{"formula": "o-HfO₂", "sg": "No. 29", "case": "(Si_Hf + V_O) complex, charge +1, spin 1/2, on the O site with 4 Hf at a mean 2.18 Å, about C1 symmetry, nucleus: Hf with 7 O at 2.06 to 2.24 Å, 3.77 Å from the atom with the most spin", "xc": "PBEsol on HSE06 geometries", "remark": "the electron may be partly the host's own", "net spin on the atom (in its Voronoi cell) [electrons]": 0.005}
{"formula": "3C-SiC", "sg": "No. 216", "case": "Co_Si center, 3C polytype, charge 0, spin 1/2, about Cs symmetry, nucleus: Si with 4 C at 1.86 to 1.89 Å, 3.13 Å from the atom with the most spin", "xc": "r²SCAN on HSE06 geometries", "net spin on the atom (in its Voronoi cell) [electrons]": 0.015}
{"formula": "zinc blende Si₀.₅Ge₀.₅", "case": "(Ga_Si + V_Si) complex, an ordered alloy, charge 0, spin 1/2, about C1 symmetry, nucleus: Ga with 4 Ge at 2.42 to 2.56 Å, part of the defect, 4.38 Å from the atom with the most spin", "xc": "r²SCAN on HSE06 geometries", "net spin on the atom (in its Voronoi cell) [electrons]": 0.003}
{"formula": "HfZrO4", "sg": "Pc", "case": "Y on Zr's site next to interstitial H, polar orthorhombic phase, Hf and Zr in alternate (001) planes, charge +1, spin 1/2, about C1 symmetry, nucleus: Hf with 7 O at 2.09 to 2.26 Å, 2.1 Å from the atom with the most spin", "xc": "HSE06", "remark": "a lower, rearranged state exists", "net spin on the atom (in its Voronoi cell) [electrons]": -0.009, "net p spin on the atom (in its PAW sphere) [electrons]": -0.001, "net d spin on the atom (in its PAW sphere) [electrons]": -0.009}
{"formula": "diamond-cubic Ge", "case": "Mn_Ge center, at the measured lattice, charge -2, spin 5/2, about Td symmetry, nucleus: Ge with 4 Ge at 2.43 to 2.46 Å, 3.99 Å from the atom with the most spin, mean of 12 alike", "xc": "r²SCAN on HSE06 geometries", "net spin on the atom (in its Voronoi cell) [electrons]": 0.016}
{"formula": "zircon-type ZrSiO₄", "case": "(F_O + V_Zr) complex, charge 0, spin 1/2, about C1 symmetry, nucleus: O with 1 Si at 1.63 Å and 2 Zr at 2.13 to 2.29 Å, 2.84 Å from the atom with the most spin", "xc": "r²SCAN on HSE06 geometries", "remark": "this charge is never the stable one", "net spin on the atom (in its Voronoi cell) [electrons]": 0.027}
{"formula": "baddeleyite (ZrO₂)", "case": "(Sc_Zr + Ta_Zr) complex, charge -1, spin 1/2, about C1 symmetry, nucleus: Ta with 7 O at 2.02 to 2.24 Å, part of the defect and with the most spin", "xc": "PBEsol on HSE06 geometries", "net spin on the atom (in its Voronoi cell) [electrons]": 0.468}
{"formula": "zinc blende InP", "case": "Ga_P center, charge +3, spin 1/2, about Cs symmetry, nucleus: P with 4 In at 2.51 to 2.58 Å, 4.52 Å from the atom with the most spin, mean of 2 alike", "xc": "r²SCAN on HSE06 geometries", "remark": "this charge is never the stable one", "net spin on the atom (in its Voronoi cell) [electrons]": 0.047}
{"formula": "cubic Y₂O₃", "case": "(Ca_Y + F_O) complex, charge +1, spin 1/2, on the Y site with 6 O at a mean 2.28 Å, about C1 symmetry, nucleus: F with 3 Y at 2.34 to 2.47 Å and 1 Ca at 2.43 Å, part of the defect, 3.65 Å from the atom with the most spin", "xc": "r²SCAN on HSE06 geometries", "net spin on the atom (in its Voronoi cell) [electrons]": 0.000}
{"formula": "beta-Ga₂O₃", "case": "Sr_Ga center, charge +2, spin 3/2, on the Ga site with 6 O at a mean 2.00 Å, about Cs symmetry, nucleus: O with 2 Ga at 1.87 Å and 1 Sr at 2.34 Å, 3.82 Å from the atom with the most spin", "xc": "r²SCAN on HSE06 geometries", "remark": "a lower, rearranged state exists; a state with opposed spins is lower; the ground state is unsure", "net spin on the atom (in its Voronoi cell) [electrons]": 0.496}
{"formula": "HfSiO₄", "sg": "No. 141", "case": "Mn_Hf center, charge -1, spin 2, about C2v symmetry, nucleus: Mn with 6 O at 1.97 to 2.22 Å, part of the defect and with the most spin", "xc": "HSE06", "net spin on the atom (in its Voronoi cell) [electrons]": 3.831, "net s spin on the atom (in its PAW sphere) [electrons]": 0.019, "net p spin on the atom (in its PAW sphere) [electrons]": 0.023, "net d spin on the atom (in its PAW sphere) [electrons]": 3.761}
{"formula": "alpha-quartz SiO₂", "case": "Hg_Si center, charge +1, spin 3/2, about C1 symmetry, nucleus: Si with 4 O at 1.59 to 1.67 Å, 1.67 Å from the atom with the most spin", "xc": "DD-PBE0 on HSE06 geometries", "remark": "a lower, rearranged state exists; the ground state is unsure", "net spin on the atom (in its Voronoi cell) [electrons]": -0.004}